First-principles data

Zr<sub>3</sub>GeO<sub>8</sub> (I-42m, tetragonal) by DFT (r2SCAN) => magnetization M 0.0 Bohr magnetons per atom